Calculated properties

IrH(PF3)4 adsorbed on Ir(111) precovered with 5.6 CO per nm², 1.61 nm² cell
functional: RPBE//rev-vdW-DF2
remark: the same calculation in rev-vdW-DF2 missed its lab check on clean surfaces; an adsorbed state may be short-lived
binding energy to the surface (negative if bound): 0.57 eV
adsorption energy penalty vs. the clean surface (positive = weaker binding): 0.12 eV

glassy In₂O₃, In atom (with a share of the trapped electrons; neighbours O at 2.11, 2.20, 2.21 and 2.22 Å; nearest metal In at 3.11 Å; 1.69 Å from the defect) at an O vacancy (charge 0; the missing O was bonded to 3 In; nearest metals In at 1.7 Å, In at 2.0 Å, In at 2.6 Å, In at 3.8 Å and In at 3.8 Å)
functional: LAK on r2SCAN geometries
remark: such values missed their lab check, which had only other elements; a learned potential made the glass; it may ionize in a larger cell; the sign means little, as η is near 1
¹¹⁵In quadrupolar coupling constant C_Q: -142 MHz
quadrupolar asymmetry parameter η_Q: 0.85

hexagonal tantalum mononitride [P6̄m2, no. 187], Al atom occupying a Ta lattice site (Al(Ta)), Δμ_i ≤ 0 and vacancy E_f ≥ 0 as the only bounds on the rich limits, no limits from other compounds
functional: r²SCAN
remark: not checked against measurements
Al impurity formation energy in the Ta-rich limit, referenced to bulk Al: 2.70 eV
Al impurity formation energy in the N-rich limit, referenced to bulk Al: 0.05 eV

third transition state in the aqueous oxidation of the Ge-Si bond of Ge(SiH3)2(OH)-SiH3 (a cluster model of SiGe) by HO2⁻, 3 further explicit waters, etchant at 1 mol/L, multistep oxidation; at this point: Ge-O forms and O-O breaks
functional: B3LYP-D4/C-PCM
Ge–Si(leaving group) distance: 5.255 Å
imag. freq. (abs. value): 424 cm^-1
forming Ge–O bond distance: 2.809 Å
angle between the forming bond and the leaving-group bond: 13 °

interstitial In in amorphous BN with sp²-hybridized bonding, in charge state +3, E_F = (E_VBM + E_CBM)/2, averaged over the most favourable site per cell
functional: r²SCAN
remark: not checked against measurements; the glass is a bond-switching model; the glass settled further in some cells; charge or spin leaves the guest in some cells; an electronic state is unsure
dissolution energy relative to bulk In: 4.61 eV
solution energy relative to a free indium atom: 2.21 eV

SiN:H (Si-rich, amorphous, H content 13 at.%, model Si₅₂N₅₆H₁₆), reaction Si-N + NH3 → Si-NH2 + H-N of one molecule with one Si-N bond, a single 1.71 Å bond taken as typical, Si under attack has 1 Si–H and 3 Si–N bonds, leaving N bridges 3 Si with angles of 115° and 118° to the attacked bond
functional: r2SCAN+rVV10
remark: this method missed its lab check on reaction energies; the glass is a bond-switching model; other bonds change too; the attacked bond doesn't fully break; includes a lasting rearrangement of the glass
E(product) − E(empty glass) − E(free molecule): 1.55 eV

wurtzite AlN containing 16.7 at.% boron relative to total cations, σ = 0, Al₄₀B₈N₄₈ SQS (one configuration), homogeneous P reversal, wurtzite → h-BN-like → inverted wurtzite
functional: r2SCAN+rVV10
remark: this method missed its lab check; real films switch at far lower fields
intrinsic coercive field for forward switching, from the steepest slope of the energy path: 33.4 MV/cm
ideal coercive field from the steepest point of the switching energy profile, backward: 30.7 MV/cm

tetragonal La₂H₅ [I4₁/amd, no. 141]
functional: r²SCAN
a-axis length: 5.591 Å
length of lattice vector c: 11.337 Å

P21/c monoclinic ZrO₂ with cation-site Ta (6.25%) and anion-site N (3.12%), zero external stress, random alloy modelled by one Zr₃₀Ta₂O₆₂N₂ SQS
functional: r²SCAN
remark: not checked against measurements
minimum pseudocubic lattice parameter: 5.146 Å
intermediate pseudo-cubic cell parameter: 5.205 Å
max(a_pc, b_pc, c_pc): 5.336 Å

gas-phase reaction TiMe4 + H2S → TiMe3(SH) + CH4
functional: transition-state theory on r2SCAN-D4//PBE0-D3(BJ)
remark: not checked against measurements; the barrier from the reactants' complex may be much higher
log10 of the pseudo-first-order rate constant in s⁻¹ at 100 Pa of co-reactant and 200 °C: -0.4
log10 of the pseudo-first-order rate constant in s⁻¹ at 100 Pa of co-reactant and 300 °C: 0.3
log10 of the pseudo-first-order rate constant in s⁻¹ at 100 Pa of co-reactant and 400 °C: 0.7

gas-phase ion-pair formation e⁻ + IrCp(C2H4)2 → IrCp(C2H4)⁻ + C2H4⁺ + e⁻
functional: PBE0-D3(BJ)//ωB97X-D3(BJ)
remark: not checked against measurements
0 K thermochemical limit for the reaction: 11.57 eV

Pt2CdZn [P4/mmm], r2SCAN structure
functional: PBEsol + Boltzmann transport with a constant mean free path
remark: the same calculation in r2SCAN missed its lab check
ordinary Hall coefficient for B ∥ a and ω_cτ ≪ 1 at 295 K (R_H < 0 for electrons): 0.270 ×10⁻¹⁰ m³/C
normal Hall coefficient at 295 K in a weak magnetic field parallel to c (negative for n-type conduction): 3.87 ×10⁻¹⁰ m³/C
direction-averaged ordinary low-field Hall coefficient R_H at 295 K (negative for electrons): 1.47 ×10⁻¹⁰ m³/C